DFT results

Crystal, Space group, Case, Theory, Remark, Result
ordered BaSe₀.₅Te₀.₅, R-3m, "Bi atom occupying a Te lattice site, 1 in every 7 substituted", mTASK, -, total spin magnetic moment of the cell 0.969 μB; largest on-site spin moment 0.361 μB
TaCs₂Br₆, P-3m1, "(0001) facet, slab thickness = 12.5 Å", r2SCAN meta-GGA, -, average distance from each atom to its closest neighbor 2.833 Å; height difference between the highest and lowest nuclei in the film 9.341 Å; minimum atomic pair distance r_min 2.565 Å
In2Ga2BAs5, Cm, "neutral In interstitial, 50-atom cell, from the pure elements", DFT-LDA, doubtful: it includes the strain energy of another functional's geometry, formation energy E_f 1.20 eV
PdPt₂Fe₃, P2/m, -, PET-OMat-S (machine-learned potential), -, isotropic shear modulus μ (Hill approximation) 133.4 GPa; E_Hill 324.8 GPa; ν (Hill average) 0.217; longitudinal sound speed in the polycrystalline material 5.104 km/s; vt (polycrystal) 3.067 km/s; ΘD (elastic) 430.0 K
AlCo₂Ge, P4/mmm, "Si atom occupying a Ge lattice site, 1 in every 8 substituted", r2SCAN+rVV10, doubtful: it includes the strain energy of another functional's geometry, substitution energy -0.90 eV
Al₂Cu₂PtCoZr₂, P-4m2, -, HISS, -, DOS near EF (about ±0.4 eV) 0.422 states/eV per atom
Ta₂Zr₃C₅, -, "slab cut parallel to the (100) plane, roughly 14 Å in thickness, corresponding to a {211} face of the cubic parent", HISS, -, DOS near EF (about ±0.2 eV) 0.286 states/eV per atom
Pt₄BaGe₁₂, Im-3, "Pd atom occupying a Pt lattice site, 1 in every 8 substituted", rev-vdW-DF2, -, substitution energy 0.47 eV
Ga₅Zn₂Ba, Immm, -, r2SCAN+SOC, doubtful: it includes the strain energy of another functional's geometry, formation enthalpy -0.25 eV per atom
cubic InAs, F-43m, "P atom occupying an As lattice site, 1 in every 16 substituted", r2SCAN meta-GGA, -, cell parameter a 6.094 Å; average distance from the dopant site to its 4 nearest neighbors 2.576 Å; ΔV/V (per-atom volumes) -0.639 %
hexagonal CdTe, -, "(10-10) facet, slab thickness = 7.9 Å", GGA-PBEsol, -, E_surf 0.24 J m-2
Sc₄GeTe₄, C2/m, "(110) facet, slab thickness = 15.1 Å", DFT-LDA, -, E_vac − E_CBM 4.53 eV
Au₂Ni, I4/mmm, "Ag atom occupying an Au lattice site, 1 in every 18 substituted", N12, -, DOS near EF (about ±0.4 eV) 1.140 states/eV per atom
Rh₄Cr₃, I4/mmm, "(100) facet, slab thickness = 5.3 Å", PET-OMat-S (machine-learned potential), "doubtful: the cells may differ in a second way, such as a distortion that only some of them made, so their differences needn't come from the stated change", E_surf 2.40 J m-2
PdNi5, P-3m1, "(11-20) surface, 7.6 Å film", r2SCAN meta-GGA, -, vacuum work function 4.34 eV
NiPt₈, I4/mmm, -, PET-OMat-S (machine-learned potential), -, lowest optical-branch frequency at the BZ center (negative for an imaginary mode) 82.07 cm⁻¹